First-principles data

With DFT-PBEsol, we obtain for CsCl-type H$_{4}$NF (+3% shear strain between [110] and [001]) an E$_{strained}$ − E$_{unstrained}$ of 0.331 meV atom⁻¹ and a σ$_{shear}$ of 0.626 GPa.

Calculations on MnRe$_{3}$Ga$_{4}$Si$_{4}$ (#107) (+1.5% uniaxial strain along [110]) with DFT-PBEsol yield an E$_{strained}$ − E$_{unstrained}$ of 2.651 meV atom⁻¹ and an applied uniaxial stress (σ > 0 for tension) of 4.431 GPa.

Calculations on TiAuIn (#216) (+2% biaxial strain in the (001) plane) with DFT-r2SCAN yield an E$_{strained}$ − E$_{unstrained}$ of 7.309 meV atom⁻¹ and a mean in-plane stress σ$_{∥}$ (positive = tensile) of 2.880 GPa.

Calculations on B8 BaO (-2% biaxial strain in the (10-10) plane) with vdW-DF2 yield an E$_{strained}$ − E$_{unstrained}$ of 7.436 meV atom⁻¹ and a mean in-plane stress σ$_{∥}$ (positive = tensile) of -2.625 GPa.

Calculations on beta-NaFeO2-type MgSiN$_{2}$ (+1.6% biaxial strain in the (001) plane) with DFT-PBEsol yield an E$_{strained}$ − E$_{unstrained}$ of 6.488 meV atom⁻¹ and a mean in-plane stress σ$_{∥}$ (positive = tensile) of 5.940 GPa.

With PBEsol+D3(BJ), we obtain for wurtzite CdTe (+1% biaxial strain in the (11-20) plane) an E$_{strained}$ − E$_{unstrained}$ of 1.236 meV atom⁻¹ and a mean in-plane stress σ$_{∥}$ (positive = tensile) of 0.570 GPa.

Calculations on ordered Mg$_{0.5}$Zn$_{0.5}$Se$_{0.5}$Te$_{0.5}$ (#160) (+1.6% biaxial strain in the (0001) plane) with SevenNet-l3i5 (machine-learned potential) yield an E$_{strained}$ − E$_{unstrained}$ of 4.066 meV atom⁻¹ and a mean in-plane stress σ$_{∥}$ (positive = tensile) of 1.397 GPa.

Calculations on KCuO (#139) (-3% biaxial strain in the (001) plane) with DFT-r2SCAN yield an E$_{strained}$ − E$_{unstrained}$ of 10.06 meV atom⁻¹ and a mean in-plane stress σ$_{∥}$ (positive = tensile) of -2.905 GPa.

Calculations on ordered Cs$_{1.5}$Rb$_{0.5}$Te (#115) (+1.5% biaxial strain in the (001) plane, other dimensions held) with DFT (LDA) yield an E$_{strained}$ − E$_{unstrained}$ of 2.122 meV atom⁻¹ and a mean in-plane stress σ$_{∥}$ (positive = tensile) of 0.437 GPa.

With DFT-PBEsol, we obtain for MgCd$_{3}$Hg$_{2}$S$_{6}$ (#156) (-0.8% uniaxial strain along [11-20]) an E$_{strained}$ − E$_{unstrained}$ of 0.237 meV atom⁻¹ and an applied uniaxial stress (σ > 0 for tension) of -0.385 GPa.

With DFT-r2SCAN, we obtain for TiSi$_{3}$C$_{4}$ (#156) (+2.4% uniaxial strain along [0001]) an E$_{strained}$ − E$_{unstrained}$ of 8.593 meV atom⁻¹ and an applied uniaxial stress (σ > 0 for tension) of 10.44 GPa.

Calculations on monoclinic Ba$_{2}$BiSbO$_{6}$ (+3% uniaxial strain along [100], other dimensions held) with DFT-r2SCAN yield an E$_{strained}$ − E$_{unstrained}$ of 9.200 meV atom⁻¹ and an applied uniaxial stress (σ > 0 for tension) of 5.992 GPa.

Calculations on SrBi$_{2}$S$_{6}$ (#162) (-1% uniaxial strain along [1-100]) with r2SCAN+SOC yield an E$_{strained}$ − E$_{unstrained}$ of 0.286 meV atom⁻¹ and an applied uniaxial stress (σ > 0 for tension) of -0.335 GPa.

With DFT-r2SCAN, we obtain for ordered In$_{2}$Sb$_{0.5}$P$_{0.5}$Bi (#82) (+3% biaxial strain in the (001) plane) an E$_{strained}$ − E$_{unstrained}$ of 10.61 meV atom⁻¹ and a mean in-plane stress σ$_{∥}$ (positive = tensile) of 1.610 GPa.

With WC, we obtain for Li2TlAsI6 (R-3) (+1% uniaxial strain along [0001]) an E$_{strained}$ − E$_{unstrained}$ of 0.129 meV atom⁻¹ and an applied uniaxial stress (σ > 0 for tension) of 0.130 GPa.

Calculations on BeTe (#216) (+4.5% shear strain between [110] and [001]) with PET-OMAD-S (machine-learned potential) yield an E$_{strained}$ − E$_{unstrained}$ of 6.734 meV atom⁻¹ and a σ$_{shear}$ of 2.189 GPa.